DFT results

[r2SCAN meta-GGA] RbBrO₄ in Pnma, No. 62: average partial charge on rubidium by Bader partitioning = 0.92 e, average partial charge on bromine by Bader partitioning = 2.81 e, average partial charge on oxygen by Bader partitioning = -0.93 e
[r2SCAN meta-GGA] Zn₄AuCu₈ in Pmm2, No. 25: hyperbolic window width = 0.00 eV, mean imaginary part of the interband dielectric function from 800 to 2500 nm = 37